(0001) surface of ruthenium with every fcc hollow occupied by one hydrogen atom, C atom (bonded to 3 H and N; one of 8 alike) of intact adsorbed Zr(NMe2)4, surface coverage 0.99 nm⁻²; r2SCAN+rVV10 (remark: partly dissociated, with a bond stretched by over 18%; a bond of the surface opens); shortest bond length C-H 1.09 Å; longest bond length C-H 1.10 Å; bond length C-N 1.45 Å; height above the adsorbate-free surface's top heavy atom 3.8 Å
bare monoclinic HfO2(-111), C atom (in C2H6N; bonded to 3 H and N; one of 2 alike) of the adsorbed product of the step HfCp(NMe2)3 → Hf(C5H5)(NMe2)2* + NMe2*, coverage 0.76 per nm²; r2SCAN+rVV10 (remark: the product may have lower forms); shortest bond length C-H 1.09 Å; longest bond length C-H 1.10 Å; bond length C-N 1.45 Å; height above the adsorbate-free surface's top heavy atom 2.1 Å
bare RuAl(110), C atom (bonded to 3 H and C; one of 3 alike) of intact adsorbed AlEt3, coverage 1.00 per nm²; r2SCAN+rVV10; shortest bond length C-H 1.09 Å; longest bond length C-H 1.13 Å; bond length C-C 1.52 Å; height above the adsorbate-free surface's top heavy atom 2.9 Å
SiO2(101) (α-cristobalite, single SiOH: 4.9 nm⁻²), C atom (in a molecule with no bond to the surface; bonded to 2 H, N and C) of intact adsorbed BuNH2, surface coverage 0.61 nm⁻²; r2SCAN+rVV10; shortest bond length C-H 1.09 Å; longest bond length C-H 1.10 Å; bond length C-N 1.48 Å; bond length C-C 1.52 Å; height above the adsorbate-free surface's top heavy atom 1.4 Å